Calculated properties

HSE06 predicts that orthorhombic Fe11Si in Cmmm has a magnetic moment of 2.44 μB/atom.
PBEsol predicts that monoclinic Al7Cu2Hf3 in C2/m has a density of states within about 0.4 eV of the Fermi level of 0.357 states/eV per atom.
PBEsol predicts that In2AlAsSb2 in P1 has a median energy of the optical transitions of 2.887 eV.
r2SCAN predicts that the (11-20) trigonal AlAs2In2N surface in P3m1 (5.9 Å film) has an electron affinity of 4.47 eV.
HSE12 predicts that the (100) tetragonal Be2N2Sr surface in I4/mcm (5.6 Å film) has a theoretical smallest direct gap of 2.611 eV.
r2SCAN gives the point defect Sc(Ti) (next to 4 Pd and 4 Ti) in cubic PdTi2Zn in F-43m (1 in 16) a substitution energy of 0.01 eV.
PET-OMAD-S (machine-learned potential) predicts that hexagonal CPd3 in P6322 has a bulk modulus of 206 GPa.
PBEsol+D3(BJ) gives the (010) monoclinic Al2GaInP2Sb2 surface in Cm (10.4 Å film) (remark: doubtful: it includes the strain energy of another functional's geometry) a surface energy of 0.74 J/m2.
HSE06 predicts that triclinic Co4Cu3Ni6Pt in P1 has a theoretical band gap of 0.00 eV.
BEEF-vdW gives the point defect Sr(Cd) in chalcopyrite cadmium silicon arsenide (1 in 8) (remark: doubtful: it includes the strain energy of another functional's geometry) a substitution energy of -0.80 eV.
HSE06 gives the point defect v(Zr)^× (14-fold site) in orthorhombic GaOZr3 in Cmcm (30-atom cell) a density of states within about 0.4 eV of the Fermi level of 0.405 states/eV per atom.
rVV10 gives the point defect Pb(Tl) in rhombohedral I2KTl in R-3m (1 in 7) (remark: doubtful: it includes the strain energy of another functional's geometry) a substitution energy of 1.67 eV.
AM05 predicts that tetragonal In4La5Sr in P4/mmm has a density of states within about 0.4 eV of the Fermi level of 1.046 states/eV per atom.
HSE06 gives the (001) orthorhombic Mn2NiPt6 surface in Fmmm (5.8 Å film) (remark: not the ground state) a density of states within about 0.2 eV of the Fermi level of 0.451 states/eV per atom, a spin polarisation near the Fermi level of -3.43 % and a largest spin moment on one atom of 4.420 μB.
r2SCAN+D3(BJ)-ATM gives the point defect v(Zn)^× (next to 1 Ta, 5 Zn and 8 Zr) in tetragonal TaZn4Zr5 in P4/mmm (40-atom cell, from the pure elements) (remark: doubtful: it includes the strain energy of another functional's geometry) a formation energy of 1.88 eV.
rev-vdW-DF2 gives monoclinic OSe4Te in C2 (remark: doubtful) a mean distance to the nearest neighbour of 2.189 Å, a lattice constant c of 6.928 Å, a mean distance from Te to its 2 nearest neighbours of 2.625 Å and a mean distance from O to its 2 nearest neighbours of 1.894 Å.
HSE06 gives the (110) monoclinic indium(I) selenide surface in C2/m (7.8 Å film) a theoretical band gap of 0.00 eV.
PBEsol gives the (010) orthorhombic copper(III) oxide surface in Fdd2 (14.9 Å film) a work function of 6.70 eV.
r2SCAN predicts that Rh substituting for Zn (site 2 of 3) in 6H-ZnS in P63mc (1 in 18) has a lattice constant a of 3.810 Å, a lattice constant c of 18.71 Å, a mean distance from the doped site to its 4 nearest neighbours of 2.380 Å and a change in volume per atom of 0.372 %.
MGGAC predicts that Ir substituting for Pt (site 1 of 3) in PtS in P42/m (1 in 16) has a net spin moment of the cell of 1.001 μB and a largest spin moment on one atom of 0.789 μB.
HSE06 predicts that the (110) tetragonal calcium squarate surface in I41/amd (4.9 Å film) has a mean distance to the nearest neighbour of 1.345 Å, a distance between the film's outermost nuclei of 4.262 Å and a shortest distance between two atoms of 1.209 Å.
r2SCAN predicts that tetragonal Cd2MgSe4Zn in P-42m has a lattice constant a of 5.967 Å and a lattice constant c of 5.970 Å.
PBEsol gives the point defect Fe(Ru) in hexagonal Co3Ir3Ru in P63/m (1 in 4) a density of states within about 0.4 eV of the Fermi level of 1.318 states/eV per atom, a spin polarisation near the Fermi level of 6.39 % and a largest spin moment on one atom of 2.556 μB.
r2SCANh gives ZrO2 in P42/nmc a theoretical widest gap near the Fermi level of 5.482 eV and a theoretical gap between filled and empty levels of 5.482 eV. Experimentally, it has a band gap of 5.8 eV (tetragonal).